{"formula": "β-silicon carbide", "case": "at p = 10 GPa", "xc": "PBE", "⟨ε∞⟩": 6.843, "orientationally averaged refractive index in the long-wavelength limit": 2.616, "signed birefringence (nε − nω)": 0.000, "observed": "SiC (3C, F-43m) at ambient pressure: electronic permittivity = 6.52; SiC (cubic, F-43m) at ambient pressure: refractive index = 2.65 (at 589 nm); SiC (hexagonal (synthetic moissanite), P63mc) at ambient pressure: size of the birefringence = 0.043 (single crystal, at 589 nm)"}
{"formula": "trigonal InAlPAs", "sg": "P3m1", "case": "-1% (0001) biaxial strain", "xc": "PBEsol", "remark": "doubtful", "⟨ε∞⟩": 10.07}